DFT results

trigonal Hf1 N1 O1 Te1 Y1 [P-3m1] by r2SCAN -> E_form -2.37 eV per atom
monoclinic Ag1 Au1 Ge2 Te6 Tl2 [C2/c] by r2SCAN -> E_form -0.17 eV per atom
rhombohedral Cr5 O12 [R-3] by r2SCAN+U -> E_form -1.84 eV per atom; vs experimental value: Cr5 O12 (Pbcn): formation enthalpy = -2935.1 kJ/mol (298 K)
orthorhombic ordered Rb0.5K0.5Te [Pbam] by r2SCAN+rVV10 -> E_form -0.99 eV per atom
rutile TaO2 by r2SCAN+rVV10 -> E_form -2.85 eV per atom
Sc2MgIr2Sb2 [I-42d] by r2SCAN -> E_form -0.84 eV per atom
monoclinic Sb1 Te5 [P2/m] by rev-vdW-DF2 -> E_form -0.01 eV per atom
monoclinic Mg1 O11 Ta4 [C2] by r2SCAN -> E_form -3.10 eV per atom
rhombohedral F1 In1 [R3m] by optB86b-vdW -> E_form -1.61 eV per atom
cubic H1 O1 Sc1 [F-43m] by r2SCAN -> E_form -2.39 eV per atom
CdIn [R-3m] by r2SCAN -> E_form 0.03 eV per atom
BaZn2P2 [P-3m1] by r2SCAN -> E_form -0.80 eV per atom
rhombohedral C1 Hf1 N1 Zr1 [R3m] by r2SCAN -> E_form -1.55 eV per atom
hexagonal Ni5 O8 [P6_3mc] by r2SCAN+U -> E_form -0.85 eV per atom
tetragonal Ga2 N4 Si1 Zn1 [I-42m] by r2SCAN+rVV10 -> E_form -0.86 eV per atom
trigonal Al4 C4 Hf1 [P-3m1] by r2SCAN -> E_form -0.40 eV per atom
orthorhombic Be1 Mg4 O25 Si10 [Cmme] by LDA -> E_form -3.09 eV per atom
ZnGe8S [Imm2] by r2SCAN -> E_form -0.15 eV per atom
PbSb2 [P4/nmm] by r2SCAN+rVV10 -> E_form 0.04 eV per atom
hexagonal ordered NiSb0.5As0.5 [P-6m2] by r2SCAN -> E_form -0.24 eV per atom
cubic Al1 Cu1 Ga1 Ni1 [F-43m] by r2SCAN -> E_form -0.32 eV per atom
rhombohedral Al4 O11 V2 [R32] by r2SCAN+D4 -> E_form -2.93 eV per atom
orthorhombic Ir2 K1 O6 Pt1 [Cmmm] by PBEsol -> E_form -0.93 eV per atom
tetragonal Pt1 Se1 [P4_2/mmc] by r2SCAN+D4 -> E_form -0.37 eV per atom